HfNi$_{6}$Si$_{4}$(20$\bar{2}$1) (space group P$\bar{6}$m2, hexagonal) / r²SCAN (remark: on the NiSi side of (20−21), next to Hf and Ni) / energy of NH3's fragments side by side in r2SCAN -1.87 eV
Ta$_{5}$Mo$_{4}$Mn (space group P4/mmm, tetragonal) / r²SCAN / bulk modulus 243 GPa
HoCr$_{4}$Al$_{8}$ (space group I4/mmm, tetragonal) / r²SCAN / volume 16 Å³/atom
CuCd$_{2}$InS$_{4}$(102) (space group I$\bar{4}$2m, tetragonal) / r²SCAN / surface energy 0.5 J/m2